1. BaLaThCu₃Sb₄ in Cc: r2SCAN+rVV10 G 47 GPa, modulus of elasticity 116 GPa
2. Sc₄As₃S in Cmmm: isotropic Eliashberg theory in r2SCAN isotropic Eliashberg T_c 0.0 K
3. Al₂AsP in P-4m2: r2SCANh mean atomic volume 22 Å^3/atom
4. CuZn₂AlS₄ in I-42m: hybrid DFT (HSE06) mean atomic volume 19 Å^3/atom
5. BaIrSi₃ in I4mm: Meep, on r2SCAN image contrast of the mask's dense lines 93.6 %, reticle-induced offset in best focus between two pitches 7.6 nm
6. Si₆As₈Se₃ in P3m1: HSE06 with spin-orbit coupling where it matters, over all directions CBM effective mass 0.35 mₑ
7. CuBe₃AlO₅ in P3m1, temperature: 300, grain: 20: r2SCAN+U largest principal value of the r2SCAN+U BTE lattice thermal conductivity tensor at 300 K 116.25 W/m-K, r2SCAN+U BTE mean phonon thermal conductivity at 300 K neglecting phonon-isotope scattering 91.53 W/m-K, MFP above which phonons contribute half of κ_L at 300 K from the Boltzmann transport equation with r²SCAN+U 52.9 nm, a-axis lattice thermal conductivity κ_lat at 300 K (r2SCAN+U, phonon BTE) 116.25 W/m-K, b-axis lattice thermal conductivity κ_l at T = 300 K from Boltzmann transport theory at the r²SCAN+U level 116.25 W/m-K, κ_ph ∥ c (300 K, BTE, r2SCAN with Hubbard U) 34.42 W/m-K
8. AlCrP2O2N4 in P-1: DFT (r2SCAN) bulk modulus B 244 GPa
9. Cs₂PbCdBr₃Cl₃ in R3: hybrid DFT (HSE06) computed smallest direct band-gap energy E_g,dir 3.95 eV
10. BaAg₉ in C2/m, (100) face: DFT (PBEsol) surface energy per unit area 0.7 J m⁻²
11. K4TeO5 in P-1: hybrid DFT (HSE06) computed bandgap 3.6 eV
12. CsPdTe in Pnma: DFT (r2SCAN) density ρ 5.50 g/cc, cohesive energy per atom 3.17 eV atom⁻¹, electronic density of states at the Fermi level N(E_F) 0.263 per eV per atom
13. SrRhGa₂Al₄ in P4/mmm: DFT (r2SCAN) bulk resistivity at room temperature 13 uOhm cm
14. Tm4B6O15 in C2/c: DFT (r2SCAN) lowest mode Grüneisen parameter among Γ-point phonons above 50 cm⁻¹ 0.35, mode Grüneisen parameter γ_i for the highest zone-centre optical mode 0.59, slope of wavenumber versus pressure for the highest mode at the Brillouin zone centre 4.16 cm⁻¹ per GPa, ω_max(Γ) without LO-TO splitting 1215 cm⁻¹, pressure derivative of the highest Raman-active phonon frequency 3.61 cm⁻¹ per GPa, B (hydrostatic compression) 172 GPa
15. Ti2PoO6 in C2/c, (100) surface: DFT (r2SCAN) surface energy per unit area 0.9 J m⁻²
16. As2Se3 in R-3m: HSE06+D3 formation energy from the elements -0.1 eV atom⁻¹ [experiment: As2Se3 (monoclinic, P21/c): formation enthalpy = -102.5 kJ/mol, or -0.2125 eV/atom (298.15 K)]
17. Gd₂CuTiO₆ in P2₁/m: r2SCAN+U G 76 GPa, modulus of elasticity 200 GPa
18. PbZrO3 in R-3: r2SCANh electronic part of the relative permittivity (ε_el) 4.21, lowest optical phonon frequency at Γ 87 cm⁻¹, highest phonon frequency at Γ with the non-analytical term correction 667 cm⁻¹ [experiment: PbZrO3 (Pbam): electronic permittivity = 4.8]
19. ScTiSbO₆ in P4₂nm, (100) face: DFT (r2SCAN) surface energy per unit area 1.2 J m⁻²
20. CdZnIn₄Sn₂As₈ in P-42m: HSE06+D3 formation energy from the elements -0.2 eV atom⁻¹
21. LiYFeH₆ in F-43m, temperature: 300: DFT (r2SCAN) κ_ph ∥ c (300 K, BTE, r2SCAN) 4.15 W/m-K
22. RuSi₇ in R-3, (12-32) face: DFT (r2SCAN) surface energy per unit area 1.2 J m⁻²
23. Bi₁₇As₂ in R3: r2SCAN+rVV10 magnetic moment per atom 0.0 μB per atom
24. CuSbTe₂ in Cmc2₁: r2SCAN+rVV10 mean atomic volume 29 Å^3/atom